Simulation summary

## SrZn2As2 (P-3m1)
HSE06 results
calculated bandgap energy: 1.19 eV

## rhombohedral Ni3C (11-23) surface, NM calculation
r2SCAN results
workfunction: 5.09 eV

## VMo2O6 (P42/mnm)
r2SCAN+U results
site magnetic moment (max.): 1.14 Bohr magnetons
net magnetization: 0.59 T
magnitude of the spin polarisation P at the Fermi energy: 100 %
FM stabilisation energy against the most favourable competing order: 17 meV per magnetic atom

## Ca3ZnO4 (P4/mmm)
r2SCAN+rVV10 with independent particles and HSE06's gap results
Abbe number V_d: 32.8

## MgCd4O5 (132) surface (I-4)
r2SCAN results
γ_surf: 1.03 J/m2

## BaPd3Au2 (P6/mmm), (10-11) surface
r2SCAN results
γ_surf: 1.23 J/m2

## diopside (CaMgSi2O6) (C2/c)
r2SCAN results
largest principal value of the r2SCAN BTE lattice thermal conductivity tensor at 300 K: 10.47 W/m·K

## Cs2Rb2O (Pbam), (081) surface
r2SCAN+rVV10 results
workfunction: 1.94 eV

## CaYAlO4 (I4mm), (100) surface
r2SCAN results
γ_surf: 1.39 J/m2

## MgInAlS4 (I-4)
r2SCAN+rVV10 results
net magnetic moment μ: 0.00 μ_B/atom

## Sr3Ga2N4 (Pnna), wavelength: 405, thickness: 2000, diameter: 50, bias: 3, gap: HSE06, bands: semilocal
a photodiode's simulation (drift-diffusion, with HSE06's gap and AMSET on r2SCAN's bands) results
photodiode cut-off frequency: 2.86 GHz
photodiode quantum efficiency (QE) at 405 nm: 100 %
bandwidth × quantum efficiency: 2.86 GHz
photodiode saturation current density: 260.7 A/cm²

## Ca2B2O5 (P2_1/c)
r2SCAN results
net magnetic moment μ: 0.00 μ_B/atom

## CuNi2TeO6 (P1)
Boltzmann equation in the hybrid HSE06 results
coherence (tunnelling) conductivity normalised to total κ_L at 300 K (HSE06 + BTE): 3.35 %
HSE06 mean relative line width of the phonon modes at 300 K from the Peierls-Boltzmann equation: 1.88 %

## Hf3Si2 (111) surface (P4/mbm)
r2SCAN+rVV10 results
workfunction: 4.26 eV

## Mg4HgSe5 (R3m)
DD-r2SCANH with spin-orbit coupling results
calculated bandgap energy: 2.10 eV

## MgHgSn2P4 (I-4)
r2SCAN results
bulk modulus: 64 GPa